trigonal SnSi2Ge3 in P3m1 was studied in DFT (PBE), where its density of states within about 0.4 eV of the Fermi level equals 0.092 states/eV per atom.
Within DFT (PBEsol), a neutral selenium monovacancy in monoclinic KFeSe2 in C2/c (32-atom host supercell) is found to have a mean outward shift of the defect site's first shell of neighbours of 0.277 Å and a largest shift of a host atom of 0.315 Å.
A neutral lithium interstitial defect in trigonal ordered Sn0.5Si0.125Ge0.375 in P3m1 (32 atoms per supercell, pure elements as reference) was studied in DFT (PBEsol), where its defect formation energy equals -0.30 eV.
Within SevenNet-0 (machine-learned potential), the (110) surface of L10 MnGa in P4/mmm (11.3 Å film) is found to have a surface energy of 1.29 J/m2.
Within optB88-vdW, a neutral indium monovacancy (site 1 of 3) in rhombohedral ordered In0.75Ga0.25Sb in R3m (32 atoms per supercell, pure elements as reference) (remark: doubtful: it includes the strain energy of another functional's geometry) is found to have a defect formation energy of 1.56 eV.
Within PET-OMat-S (machine-learned potential), monoclinic WMoGe2Si2 in C2/m (remark: without LO-TO splitting) is found to have a top optical phonon of 372 cm-1.
Within PBE+D3(BJ), a 2D sheet of monoclinic SnNbVS6 in Cm (2 layers thick) is found to have a work function of 5.83 eV.
Within DFT (r2SCAN), an aluminum-for-indium substitution (site 2 of 3) in trigonal In6As5N in P31m (1/18 substitution) is found to have a lattice constant a of 7.207 Å, a lattice constant c of 6.793 Å, a mean distance from the doped site to its nearest neighbour of 1.894 Å and a change in volume per atom of -1.538 %.
A 2D sheet of orthorhombic ordered NbS1.5Te0.5 in Pmn2_1 (4 layers thick) was studied in DFT (LDA), where its density of states within about 0.2 eV of the Fermi level equals 0.764 states/eV per atom.
Within DFT (PBEsol), tetragonal ordered Hf0.5Ti0.5O2 in I4_1md is found to have a hole mass (harmonic mean over directions) of 2.173 m_e.
A phosphorus-for-arsenic substitution in zinc-blende AlAs (1/16 substitution) was studied in PET-OMat-S (machine-learned potential), where its substitution energy equals -0.26 eV.
Within PBE+D3(BJ), a neutral selenium monovacancy (site 1 of 2) in trigonal Ti3Se4Te2 in P-3m1 (36-atom host supercell) is found to have a mean outward shift of the defect site's first shell of neighbours of 0.175 Å and a largest shift of a host atom of 0.179 Å.
Within r2SCAN+D3(BJ), a nitrogen-for-oxygen substitution in ferroelectric LiNbO3 in R3c (1/24 substitution) is found to have a net spin moment of the cell of 1 μB and a largest spin moment on one atom of 0.634 μB.
Within DFT (PBE), HgZnSe2 in R3m is found to have a theoretical band gap of 0.00 eV.
monoclinic Ga3AsP2O12 in C2 was studied in DFT (r2SCAN) (remark: doubtful), where its hole mass (harmonic mean over directions) equals 3.558 m_e.
Neutral aluminum on the zirconium site in rhombohedral Al4Zr2C5 in R-3m (44 atoms per supercell, pure elements as reference) was studied in DFT (PBEsol), where its defect formation energy equals 3.63 eV.